Relaxed structures from a DFT study of Br at the Σ5 (310)[001] symmetric tilt grain boundary in bcc Mo

They can include metastable forms and reference structures, such as a clean host or a free molecule. Learned potentials proposed many of the starting structures, and made any amorphous part.

A periodic cell (BrMo129), relaxed in r2SCAN with the first 15 atoms held:
130
Lattice="7.8769 4.9818 0 -7.8769 4.9818 0 0 0 26.3914" pbc="T T T"
Mo -4.726 4.444 0
Mo -1.575 4.444 0
Mo 1.575 4.444 0
Mo 4.726 4.444 0
Mo 0 9.426 0
Mo -1.998 1.502 1.194
Mo 1.153 1.502 1.194
Mo -3.573 6.484 1.194
Mo -0.422 6.484 1.194
Mo 2.728 6.484 1.194
Mo -1.153 1.502 25.198
Mo 1.998 1.502 25.198
Mo -2.728 6.484 25.198
Mo 0.422 6.484 25.198
Mo 3.573 6.484 25.198
Mo -3.476 3.498 2.109
Mo -0.325 3.497 2.111
Mo 2.824 3.498 2.111
Mo -1.902 8.479 2.108
Mo 1.249 8.479 2.111
Mo -0.349 0.486 3.106
Mo -5.074 5.468 3.108
Mo -1.925 5.469 3.105
Mo 1.227 5.468 3.106
Mo 4.377 5.469 3.108
Mo -1.922 2.496 4.111
Mo 1.228 2.496 4.112
Mo -3.497 7.478 4.111
Mo -0.346 7.478 4.113
Mo 2.804 7.477 4.111
Mo -6.651 4.483 5.095
Mo -3.501 4.481 5.094
Mo -0.349 4.479 5.095
Mo 2.801 4.481 5.097
Mo 5.952 4.482 5.093
Mo -0.357 1.491 6.089
Mo -5.085 6.475 6.09
Mo -1.932 6.473 6.082
Mo 1.218 6.473 6.085
Mo 4.367 6.471 6.087
Mo -5.091 3.488 7.087
Mo -1.938 3.487 7.093
Mo 1.21 3.492 7.095
Mo 4.363 3.491 7.095
Mo -0.364 8.471 7.096
Mo -6.667 5.482 8.091
Mo -3.52 5.476 8.071
Mo -0.364 5.476 8.076
Mo 2.783 5.473 8.089
Mo 5.94 5.478 8.085
Mo -3.522 2.476 9.059
Mo -0.359 2.484 9.074
Mo 2.79 2.479 9.083
Mo -1.939 7.464 9.065
Mo 1.209 7.467 9.059
Mo -5.12 4.481 10.073
Mo -2.002 4.474 10.052
Mo 1.184 4.495 10.098
Mo 4.359 4.497 10.078
Mo -0.38 9.476 10.08
Mo -0.405 6.444 11.006
Mo -3.541 6.469 11.033
Mo -1.915 1.502 11.079
Mo 1.21 1.495 11.077
Mo 2.798 6.457 11.07
Mo -3.642 3.445 12.011
Mo -0.516 3.519 12.009
Mo 2.713 3.488 12.003
Mo 1.109 8.44 11.989
Mo -2.026 8.511 11.996
Mo -4.81 5.508 13.143
Mo 0.007 0.55 13.177
Mo 1.705 5.525 13.238
Mo 4.717 5.549 13.2
Br -1.169 5.694 13.347
Mo 0.511 3.407 14.411
Mo 3.628 3.446 14.382
Mo -2.627 3.574 14.354
Mo 2.005 8.471 14.379
Mo -1.134 8.566 14.426
Mo -1.238 1.511 15.309
Mo 1.926 1.478 15.318
Mo -2.77 6.451 15.34
Mo 3.508 6.492 15.306
Mo 0.37 6.46 15.393
Mo -4.33 4.497 16.291
Mo 1.974 4.481 16.328
Mo 5.098 4.506 16.31
Mo 0.372 9.477 16.323
Mo -1.164 4.465 16.368
Mo -2.792 2.488 17.312
Mo 0.377 2.473 17.335
Mo 3.53 2.482 17.315
Mo -1.214 7.468 17.33
Mo 1.949 7.472 17.324
Mo -5.929 5.478 18.303
Mo -2.785 5.483 18.316
Mo 0.377 5.481 18.33
Mo 3.52 5.482 18.302
Mo 6.667 5.483 18.307
Mo -4.361 3.496 19.298
Mo -1.213 3.491 19.3
Mo 1.938 3.492 19.31
Mo 5.089 3.495 19.298
Mo 0.363 8.477 19.3
Mo 0.358 1.493 20.307
Mo -4.37 6.478 20.304
Mo -1.218 6.476 20.309
Mo 1.936 6.479 20.307
Mo 5.083 6.476 20.302
Mo -5.947 4.484 21.297
Mo -2.797 4.482 21.296
Mo 0.354 4.483 21.3
Mo 3.505 4.485 21.296
Mo 6.655 4.484 21.299
Mo -1.226 2.499 22.282
Mo 1.925 2.495 22.283
Mo -2.802 7.479 22.281
Mo 0.348 7.48 22.281
Mo 3.501 7.48 22.28
Mo 0.349 0.488 23.285
Mo -4.378 5.47 23.285
Mo -1.228 5.471 23.288
Mo 1.924 5.469 23.286
Mo 5.075 5.47 23.284
Mo -2.826 3.498 24.283
Mo 0.325 3.498 24.284
Mo 3.476 3.498 24.283
Mo -1.25 8.481 24.284
Mo 1.901 8.479 24.283

A periodic cell (BrMo129), relaxed in r2SCAN with the first 15 atoms held:
130
Lattice="7.8769 4.9818 0 -7.8769 4.9818 0 0 0 26.3914" pbc="T T T"
Mo -4.726 4.444 0
Mo -1.575 4.444 0
Mo 1.575 4.444 0
Mo 4.726 4.444 0
Mo 0 9.426 0
Mo -1.998 1.502 1.194
Mo 1.153 1.502 1.194
Mo -3.573 6.484 1.194
Mo -0.422 6.484 1.194
Mo 2.728 6.484 1.194
Mo -1.153 1.502 25.198
Mo 1.998 1.502 25.198
Mo -2.728 6.484 25.198
Mo 0.422 6.484 25.198
Mo 3.573 6.484 25.198
Mo -3.468 3.494 2.113
Mo -0.316 3.494 2.113
Mo 2.834 3.495 2.113
Mo -1.892 8.477 2.112
Mo 1.259 8.477 2.112
Mo -0.334 0.482 3.109
Mo -5.06 5.464 3.106
Mo -1.909 5.464 3.109
Mo 1.242 5.462 3.105
Mo 4.393 5.462 3.11
Mo -1.899 2.489 4.114
Mo 1.252 2.49 4.115
Mo -3.475 7.47 4.117
Mo -0.324 7.47 4.117
Mo 2.828 7.471 4.115
Mo -6.621 4.474 5.101
Mo -3.471 4.472 5.099
Mo -0.32 4.471 5.099
Mo 2.831 4.474 5.106
Mo 5.981 4.472 5.098
Mo -0.323 1.477 6.095
Mo -5.047 6.459 6.088
Mo -1.897 6.458 6.097
Mo 1.255 6.459 6.083
Mo 4.407 6.461 6.096
Mo -5.045 3.468 7.104
Mo -1.894 3.471 7.097
Mo 1.26 3.47 7.107
Mo 4.404 3.475 7.09
Mo -0.317 8.456 7.087
Mo -6.623 5.459 8.093
Mo -3.477 5.455 8.082
Mo -0.303 5.453 8.079
Mo 2.845 5.462 8.106
Mo 5.984 5.461 8.103
Mo -1.879 7.43 9.03
Mo -3.455 2.466 9.083
Mo -0.309 2.463 9.075
Mo 2.847 2.461 9.083
Mo 1.269 7.443 9.068
Mo -5.043 4.471 10.072
Mo -1.898 4.468 10.084
Mo 1.253 4.482 10.084
Mo 4.389 4.467 10.085
Mo -0.329 9.447 10.084
Mo -0.258 6.421 11.038
Mo -1.853 1.509 11.099
Mo 1.285 1.463 11.06
Mo 2.866 6.441 11.097
Mo -3.421 6.457 11.064
Mo -3.559 3.484 11.995
Mo -0.386 3.469 12.001
Br -1.954 8.381 11.977
Mo 1.26 8.47 11.981
Mo 2.644 3.465 12.053
Mo -1.569 5.46 13.21
Mo 1.559 5.544 13.218
Mo 4.746 5.516 13.231
Mo -4.68 5.556 13.2
Mo 0.097 0.616 13.256
Mo -2.747 3.487 14.392
Mo 0.381 3.496 14.42
Mo 3.477 3.506 14.443
Mo -1.254 8.467 14.395
Mo 1.996 8.486 14.392
Mo -1.28 1.501 15.318
Mo 1.865 1.499 15.311
Mo -2.878 6.474 15.312
Mo 0.277 6.508 15.291
Mo 3.455 6.483 15.288
Mo -4.415 4.505 16.313
Mo -1.263 4.518 16.32
Mo 1.885 4.523 16.317
Mo 5.051 4.503 16.309
Mo 0.307 9.487 16.296
Mo -2.84 2.492 17.315
Mo 0.31 2.496 17.321
Mo 3.462 2.498 17.326
Mo -1.264 7.486 17.309
Mo 1.88 7.486 17.318
Mo -5.989 5.498 18.301
Mo -2.838 5.492 18.302
Mo 0.31 5.499 18.3
Mo 3.462 5.499 18.298
Mo 6.614 5.491 18.298
Mo -4.411 3.502 19.294
Mo -1.263 3.501 19.296
Mo 1.889 3.506 19.296
Mo 5.043 3.501 19.292
Mo 0.316 8.485 19.287
Mo 0.316 1.501 20.303
Mo -4.412 6.482 20.302
Mo -1.261 6.484 20.296
Mo 1.892 6.483 20.3
Mo 5.042 6.482 20.302
Mo -5.982 4.49 21.293
Mo -2.831 4.491 21.294
Mo 0.32 4.491 21.293
Mo 3.47 4.491 21.293
Mo 6.621 4.49 21.293
Mo -1.254 2.503 22.279
Mo 1.897 2.504 22.277
Mo -2.83 7.486 22.278
Mo 0.321 7.487 22.276
Mo 3.471 7.485 22.277
Mo 0.331 0.493 23.283
Mo -4.395 5.474 23.283
Mo -1.245 5.475 23.28
Mo 1.906 5.474 23.281
Mo 5.056 5.475 23.283
Mo -2.837 3.502 24.282
Mo 0.313 3.502 24.282
Mo 3.465 3.501 24.281
Mo -1.262 8.483 24.282
Mo 1.888 8.482 24.281

A periodic cell (BrMo129), relaxed in r2SCAN with the first 15 atoms held:
130
Lattice="7.8769 4.9818 0 -7.8769 4.9818 0 0 0 26.3914" pbc="T T T"
Mo -4.726 4.444 0
Mo -1.575 4.444 0
Mo 1.575 4.444 0
Mo 4.726 4.444 0
Mo 0 9.426 0
Mo -1.998 1.502 1.194
Mo 1.153 1.502 1.194
Mo -3.573 6.484 1.194
Mo -0.422 6.484 1.194
Mo 2.728 6.484 1.194
Mo -1.153 1.502 25.198
Mo 1.998 1.502 25.198
Mo -2.728 6.484 25.198
Mo 0.422 6.484 25.198
Mo 3.573 6.484 25.198
Mo -3.471 3.496 2.111
Mo -0.32 3.494 2.108
Mo 2.83 3.495 2.109
Mo -1.896 8.477 2.11
Mo 1.255 8.477 2.104
Mo -0.341 0.484 3.108
Mo -5.068 5.463 3.109
Mo -1.915 5.464 3.109
Mo 1.236 5.467 3.106
Mo 4.386 5.465 3.105
Mo -1.905 2.492 4.114
Mo 1.245 2.495 4.117
Mo -3.483 7.474 4.11
Mo -0.331 7.474 4.119
Mo 2.819 7.474 4.112
Mo -6.632 4.475 5.088
Mo -3.48 4.476 5.1
Mo -0.332 4.472 5.09
Mo 2.82 4.473 5.095
Mo 5.968 4.473 5.096
Mo -0.329 1.476 6.099
Mo -5.062 6.464 6.077
Mo -1.91 6.463 6.08
Mo 1.238 6.46 6.094
Mo 4.393 6.463 6.081
Mo -5.065 3.481 7.084
Mo -1.899 3.48 7.091
Mo 1.25 3.478 7.104
Mo 4.393 3.477 7.092
Mo -0.344 8.457 7.106
Mo -6.628 5.468 8.087
Mo -3.496 5.476 8.069
Mo -0.336 5.461 8.085
Mo 2.819 5.477 8.076
Mo 5.969 5.479 8.08
Mo -1.875 7.464 9.049
Mo -3.474 2.474 9.063
Mo -0.336 2.476 9.076
Mo 2.814 2.477 9.065
Mo 1.261 7.469 9.071
Mo 4.375 4.493 10.043
Mo -5.08 4.452 10.067
Mo -1.945 4.45 10.057
Mo 1.238 4.473 10.077
Mo -0.335 9.469 10.079
Mo -1.862 1.451 11.057
Mo 1.27 1.48 11.069
Mo -0.24 6.448 11.056
Mo 2.832 6.429 11.05
Br -3.102 6.332 11.476
Mo -3.618 3.29 12.026
Mo -0.425 3.472 12.009
Mo 2.712 3.508 12.01
Mo -1.974 8.491 12.016
Mo 1.161 8.455 12.009
Mo 0.003 0.553 13.197
Mo -4.756 5.507 13.249
Mo 1.623 5.52 13.217
Mo 4.762 5.552 13.189
Mo -1.44 5.503 13.328
Mo -2.737 3.497 14.408
Mo 0.431 3.469 14.394
Mo 3.564 3.496 14.401
Mo -1.151 8.482 14.388
Mo 1.987 8.481 14.407
Mo -1.251 1.497 15.316
Mo 1.909 1.484 15.31
Mo -2.827 6.487 15.335
Mo 0.32 6.474 15.324
Mo 3.471 6.483 15.312
Mo -4.385 4.508 16.322
Mo -1.233 4.499 16.326
Mo 1.916 4.498 16.317
Mo 5.068 4.508 16.312
Mo 0.339 9.484 16.323
Mo -2.817 2.494 17.32
Mo 0.33 2.496 17.327
Mo 3.483 2.499 17.325
Mo -1.243 7.476 17.321
Mo 1.91 7.472 17.325
Mo -5.969 5.491 18.304
Mo -2.816 5.488 18.309
Mo 0.337 5.491 18.307
Mo 3.485 5.49 18.305
Mo 6.634 5.488 18.305
Mo -4.393 3.497 19.297
Mo -1.243 3.496 19.299
Mo 1.908 3.498 19.299
Mo 5.059 3.498 19.297
Mo 0.333 8.48 19.3
Mo 0.332 1.496 20.307
Mo -4.395 6.478 20.306
Mo -1.243 6.479 20.305
Mo 1.907 6.477 20.308
Mo 5.058 6.479 20.304
Mo -5.97 4.486 21.297
Mo -2.818 4.487 21.299
Mo 0.334 4.486 21.298
Mo 3.485 4.487 21.297
Mo 6.635 4.487 21.297
Mo -1.244 2.5 22.28
Mo 1.907 2.5 22.28
Mo -2.82 7.483 22.281
Mo 0.331 7.482 22.28
Mo 3.483 7.483 22.28
Mo 0.337 0.489 23.286
Mo -4.389 5.472 23.286
Mo -1.239 5.471 23.285
Mo 1.912 5.471 23.285
Mo 5.062 5.472 23.285
Mo -2.833 3.499 24.286
Mo 0.317 3.498 24.283
Mo 3.467 3.499 24.283
Mo -1.259 8.481 24.283
Mo 1.894 8.48 24.283

A periodic cell (BrMo130), relaxed in r2SCAN with the first 15 atoms held:
131
Lattice="7.8769 4.9818 0 -7.8769 4.9818 0 0 0 26.3914" pbc="T T T"
Mo -4.726 4.444 0
Mo -1.575 4.444 0
Mo 1.575 4.444 0
Mo 4.726 4.444 0
Mo 0 9.426 0
Mo -1.998 1.502 1.194
Mo 1.153 1.502 1.194
Mo -3.573 6.484 1.194
Mo -0.422 6.484 1.194
Mo 2.728 6.484 1.194
Mo -1.153 1.502 25.198
Mo 1.998 1.502 25.198
Mo -2.728 6.484 25.198
Mo 0.422 6.484 25.198
Mo 3.573 6.484 25.198
Mo -3.471 3.496 2.097
Mo -0.321 3.496 2.093
Mo 2.829 3.496 2.094
Mo -1.896 8.479 2.095
Mo 1.255 8.478 2.093
Mo -0.345 0.488 3.088
Mo -5.071 5.469 3.087
Mo -1.92 5.468 3.09
Mo 1.23 5.468 3.091
Mo 4.38 5.467 3.088
Mo -1.917 2.497 4.087
Mo 1.236 2.499 4.087
Mo -3.491 7.479 4.09
Mo -0.339 7.48 4.087
Mo 2.81 7.48 4.093
Mo -6.643 4.479 5.059
Mo -3.491 4.482 5.066
Mo -0.341 4.485 5.065
Mo 2.809 4.484 5.065
Mo 5.958 4.482 5.066
Mo -5.069 6.474 6.047
Mo -0.346 1.495 6.054
Mo -1.92 6.477 6.054
Mo 1.23 6.476 6.056
Mo 4.38 6.475 6.051
Mo -5.077 3.494 7.065
Mo -1.93 3.501 7.053
Mo 1.227 3.495 7.054
Mo 4.379 3.496 7.053
Mo -0.349 8.468 7.052
Mo -6.652 5.471 8.005
Mo -3.501 5.483 8.033
Mo -0.352 5.484 8.049
Mo 2.799 5.49 8.042
Mo 5.952 5.482 8.034
Mo -3.5 2.492 9.02
Mo -0.356 2.489 9.01
Mo 2.81 2.495 9
Mo -1.927 7.464 9.026
Mo 1.224 7.478 9.028
Mo -1.919 4.493 10.044
Mo 1.22 4.514 10.02
Mo 4.377 4.508 10.026
Mo -0.384 9.448 10.017
Mo -5.083 4.487 10.052
Mo 1.193 1.448 10.813
Mo -1.948 1.502 10.986
Mo -3.464 6.444 10.986
Mo -0.327 6.493 11.039
Mo 2.787 6.49 11.03
Mo 2.809 3.594 11.893
Mo -3.559 3.471 11.957
Mo -0.44 3.547 11.957
Mo -2.063 8.423 11.998
Mo 1.115 8.454 11.995
Mo -0.466 0.471 12.992
Br 1.573 1.844 13.198
Mo 1.579 5.548 13.195
Mo -1.481 5.593 13.211
Mo 4.635 5.597 13.179
Mo -4.258 5.462 13.39
Mo -2.662 3.445 14.397
Mo 3.592 3.548 14.438
Mo -1.166 8.454 14.439
Mo 2.039 8.454 14.4
Mo 0.346 3.595 14.501
Mo -1.257 1.465 15.404
Mo -2.775 6.488 15.405
Mo 0.367 6.493 15.361
Mo 3.481 6.496 15.355
Mo 1.96 1.452 15.582
Mo 5.07 4.498 16.347
Mo 0.359 9.473 16.342
Mo -4.341 4.471 16.375
Mo -1.225 4.514 16.365
Mo 1.931 4.518 16.373
Mo -2.797 2.485 17.365
Mo 0.343 2.498 17.391
Mo 3.509 2.493 17.384
Mo -1.226 7.477 17.372
Mo 1.928 7.481 17.364
Mo 3.506 5.487 18.344
Mo -5.948 5.474 18.39
Mo -2.799 5.485 18.358
Mo 0.354 5.493 18.351
Mo 6.655 5.487 18.361
Mo -4.377 3.489 19.34
Mo -1.229 3.499 19.339
Mo 1.924 3.497 19.339
Mo 5.082 3.503 19.339
Mo 0.351 8.478 19.328
Mo 0.342 1.495 20.345
Mo -4.38 6.478 20.339
Mo -1.23 6.477 20.342
Mo 1.92 6.478 20.336
Mo 5.07 6.479 20.337
Mo -5.957 4.48 21.334
Mo -2.805 4.483 21.326
Mo 0.344 4.485 21.328
Mo 3.495 4.487 21.327
Mo 6.645 4.482 21.327
Mo -1.234 2.498 22.303
Mo 1.915 2.5 22.306
Mo -2.809 7.48 22.305
Mo 0.342 7.482 22.3
Mo 3.491 7.482 22.305
Mo 0.344 0.488 23.305
Mo -4.381 5.471 23.305
Mo -1.23 5.468 23.304
Mo 1.92 5.47 23.3
Mo 5.07 5.469 23.301
Mo -2.831 3.496 24.299
Mo 0.32 3.497 24.299
Mo 3.471 3.497 24.299
Mo -1.255 8.478 24.297
Mo 1.895 8.478 24.301

A periodic cell (BrMo130), relaxed in r2SCAN with the first 15 atoms held:
131
Lattice="7.8769 4.9818 0 -7.8769 4.9818 0 0 0 26.3914" pbc="T T T"
Mo -4.726 4.444 0
Mo -1.575 4.444 0
Mo 1.575 4.444 0
Mo 4.726 4.444 0
Mo 0 9.426 0
Mo -1.998 1.502 1.194
Mo 1.153 1.502 1.194
Mo -3.573 6.484 1.194
Mo -0.422 6.484 1.194
Mo 2.728 6.484 1.194
Mo -1.153 1.502 25.198
Mo 1.998 1.502 25.198
Mo -2.728 6.484 25.198
Mo 0.422 6.484 25.198
Mo 3.573 6.484 25.198
Mo -3.473 3.49 2.094
Mo -0.325 3.489 2.097
Mo 2.824 3.487 2.093
Mo -1.901 8.469 2.093
Mo 1.252 8.469 2.09
Mo -0.349 0.473 3.082
Mo -5.076 5.457 3.092
Mo -1.923 5.452 3.086
Mo 1.227 5.454 3.089
Mo 4.377 5.456 3.084
Mo -1.919 2.481 4.09
Mo 1.23 2.48 4.092
Mo -3.496 7.459 4.087
Mo -0.343 7.459 4.086
Mo 2.806 7.461 4.088
Mo -6.649 4.459 5.056
Mo -3.496 4.461 5.067
Mo -0.345 4.465 5.076
Mo 2.803 4.458 5.063
Mo 5.955 4.459 5.063
Mo -0.347 1.471 6.043
Mo 4.372 6.448 6.047
Mo -5.077 6.448 6.068
Mo -1.927 6.443 6.053
Mo 1.221 6.447 6.059
Mo -5.083 3.461 7.05
Mo 4.368 3.451 7.034
Mo -0.36 8.432 7.044
Mo -1.93 3.465 7.064
Mo 1.222 3.457 7.059
Mo -6.656 5.437 8.012
Mo 2.777 5.445 8.029
Mo 5.944 5.444 8.008
Mo -3.501 5.455 8.046
Mo -0.348 5.437 8.076
Mo -3.516 2.468 9.005
Mo -0.38 2.457 9.019
Mo -1.921 7.404 9.022
Mo 1.218 7.429 9.024
Mo 2.778 2.455 9.057
Mo 4.378 4.419 9.87
Mo -5.068 4.455 10.021
Mo -0.361 9.392 9.992
Mo 1.173 4.417 10.069
Mo -1.967 4.469 10.062
Mo 1.159 1.338 10.908
Mo -1.921 1.416 10.945
Mo 2.784 6.526 10.935
Mo -3.493 6.418 11.03
Mo -0.336 6.417 11.052
Mo -1.84 8.452 11.916
Mo -3.584 3.426 12.019
Mo 1.168 8.469 11.989
Mo -0.631 3.388 12.072
Br 3.637 4.579 12.243
Mo 1.991 2.827 12.631
Mo 0.123 0.602 13.249
Mo -4.67 5.496 13.225
Mo -1.608 5.597 13.216
Mo 1.303 5.643 13.155
Mo 5.349 5.916 13.485
Mo -1.117 8.499 14.415
Mo 1.998 8.479 14.416
Mo -2.759 3.566 14.459
Mo 0.319 3.582 14.5
Mo 3.585 3.546 14.568
Mo 1.921 1.541 15.376
Mo -2.826 6.541 15.362
Mo 0.323 6.516 15.368
Mo 3.515 6.547 15.386
Mo -1.161 1.575 15.491
Mo 1.937 4.55 16.355
Mo -4.385 4.561 16.366
Mo -1.236 4.566 16.407
Mo 5.11 4.554 16.372
Mo 0.373 9.507 16.356
Mo -2.812 2.536 17.385
Mo 0.364 2.54 17.396
Mo 3.503 2.531 17.385
Mo -1.225 7.527 17.377
Mo 1.93 7.51 17.364
Mo -2.804 5.526 18.344
Mo -5.947 5.52 18.353
Mo 0.347 5.53 18.357
Mo 3.503 5.524 18.355
Mo 6.658 5.524 18.371
Mo -4.381 3.528 19.338
Mo 1.927 3.531 19.334
Mo 5.077 3.527 19.34
Mo 0.353 8.508 19.337
Mo -1.227 3.53 19.357
Mo 0.343 1.521 20.348
Mo -4.383 6.502 20.344
Mo -1.228 6.508 20.339
Mo 1.919 6.504 20.341
Mo 5.069 6.504 20.342
Mo -5.958 4.507 21.327
Mo -2.81 4.509 21.324
Mo 0.342 4.506 21.329
Mo 3.496 4.507 21.327
Mo 6.646 4.504 21.33
Mo -1.236 2.515 22.309
Mo 1.916 2.519 22.304
Mo -2.811 7.5 22.305
Mo 0.34 7.498 22.304
Mo 3.489 7.5 22.303
Mo 0.344 0.499 23.305
Mo -4.384 5.481 23.304
Mo -1.231 5.482 23.3
Mo 1.919 5.482 23.303
Mo 5.07 5.482 23.303
Mo -2.832 3.504 24.297
Mo 0.32 3.504 24.299
Mo 3.47 3.504 24.298
Mo -1.257 8.484 24.3
Mo 1.894 8.485 24.3

A periodic cell (BrMo130), relaxed in r2SCAN with the first 15 atoms held:
131
Lattice="7.8769 4.9818 0 -7.8769 4.9818 0 0 0 26.3914" pbc="T T T"
Mo -4.726 4.444 0
Mo -1.575 4.444 0
Mo 1.575 4.444 0
Mo 4.726 4.444 0
Mo 0 9.426 0
Mo -1.998 1.502 1.194
Mo 1.153 1.502 1.194
Mo -3.573 6.484 1.194
Mo -0.422 6.484 1.194
Mo 2.728 6.484 1.194
Mo -1.153 1.502 25.198
Mo 1.998 1.502 25.198
Mo -2.728 6.484 25.198
Mo 0.422 6.484 25.198
Mo 3.573 6.484 25.198
Mo -3.475 3.487 2.093
Mo -0.322 3.487 2.09
Mo 2.829 3.49 2.094
Mo -1.899 8.471 2.097
Mo 1.25 8.469 2.093
Mo -0.346 0.472 3.089
Mo -5.073 5.455 3.084
Mo -1.922 5.455 3.082
Mo 1.228 5.457 3.092
Mo 4.38 5.452 3.086
Mo -1.915 2.477 4.086
Mo 1.234 2.478 4.088
Mo -3.491 7.463 4.091
Mo -0.342 7.461 4.092
Mo 2.809 7.459 4.087
Mo -6.646 4.457 5.063
Mo -3.493 4.458 5.063
Mo -0.343 4.458 5.056
Mo 2.809 4.461 5.068
Mo 5.96 4.464 5.076
Mo -5.075 6.447 6.047
Mo -1.918 6.452 6.044
Mo -0.349 1.464 6.059
Mo 1.229 6.447 6.068
Mo 4.379 6.442 6.053
Mo -5.079 3.45 7.034
Mo -1.93 3.449 7.045
Mo 1.223 3.46 7.05
Mo 4.376 3.463 7.065
Mo -0.348 8.438 7.059
Mo -6.67 5.443 8.03
Mo -3.503 5.443 8.008
Mo -0.349 5.436 8.012
Mo 2.806 5.454 8.046
Mo 5.959 5.435 8.076
Mo -3.49 2.42 9.022
Mo -0.351 2.446 9.025
Mo 2.791 2.467 9.006
Mo -1.95 7.438 9.02
Mo 1.208 7.435 9.057
Mo -5.068 4.418 9.869
Mo -1.93 4.409 9.992
Mo 1.239 4.454 10.021
Mo 4.34 4.468 10.062
Mo -0.396 9.397 10.069
Mo 1.215 1.542 10.937
Mo -0.412 6.319 10.908
Mo -3.491 6.397 10.946
Mo 2.813 6.417 11.03
Mo -1.905 1.433 11.052
Mo -3.409 3.469 11.916
Mo 2.722 3.426 12.019
Mo -0.403 3.485 11.989
Mo -2.203 8.369 12.073
Br -5.81 4.571 12.24
Mo 0.417 7.808 12.632
Mo -0.267 0.66 13.156
Mo 1.633 5.495 13.226
Mo -1.451 5.583 13.248
Mo 4.696 5.597 13.217
Mo -4.105 5.914 13.485
Mo -2.692 3.518 14.416
Mo 0.423 3.499 14.416
Mo 3.544 3.567 14.459
Mo -1.256 8.565 14.501
Mo 2.01 8.529 14.569
Mo -1.251 1.535 15.368
Mo 1.94 1.566 15.387
Mo 0.346 6.524 15.376
Mo 3.476 6.542 15.362
Mo -2.737 6.557 15.491
Mo -1.203 4.527 16.356
Mo -4.342 4.555 16.372
Mo 1.917 4.563 16.366
Mo 5.066 4.567 16.406
Mo 0.362 9.533 16.355
Mo -2.8 2.546 17.377
Mo 0.354 2.529 17.365
Mo 3.49 2.537 17.386
Mo -1.211 7.523 17.396
Mo 1.928 7.513 17.386
Mo 3.498 5.527 18.344
Mo -5.95 5.525 18.355
Mo -2.794 5.525 18.371
Mo 0.355 5.521 18.353
Mo 6.649 5.531 18.357
Mo -4.376 3.527 19.34
Mo -1.223 3.527 19.337
Mo 1.92 3.529 19.338
Mo 0.351 8.513 19.333
Mo 5.074 3.531 19.357
Mo 0.344 1.523 20.341
Mo -4.384 6.505 20.342
Mo -1.232 6.504 20.348
Mo 1.918 6.503 20.344
Mo 5.073 6.509 20.339
Mo -5.957 4.507 21.328
Mo -2.807 4.505 21.33
Mo 0.343 4.507 21.327
Mo 3.492 4.51 21.324
Mo 6.643 4.507 21.329
Mo -1.236 2.517 22.304
Mo 1.914 2.518 22.303
Mo -2.812 7.498 22.309
Mo 0.34 7.501 22.304
Mo 3.491 7.5 22.305
Mo 0.344 0.5 23.303
Mo -4.383 5.482 23.303
Mo -1.232 5.482 23.305
Mo 1.917 5.482 23.304
Mo 5.071 5.482 23.3
Mo -2.833 3.503 24.3
Mo 0.319 3.503 24.3
Mo 3.47 3.504 24.297
Mo -1.256 8.486 24.299
Mo 1.894 8.486 24.298
